Simulation summary

Crystal, Space group, Case, Theory, Calculated Eg [eV]
ScPdAuZn intermetallic, F4̄3m, "(110) surface, 6.8 Å thick film", DFT-r2SCAN, 0.00